transition state for gas-phase ligand exchange between InH2(CH3) and SiH4 to give InH3 and SiH3CH3, S = 0 pathway / ωB97X-D3(BJ) / In-C distance (breaking bond): 2.35 Å / In-C Mayer bond order (breaking bond): 0.46 / Si-H distance (breaking bond): 1.70 Å / Si-H Mayer bond order (breaking bond): 0.49 / In-H distance (forming bond): 1.84 Å / In-H Mayer bond order (forming bond): 0.42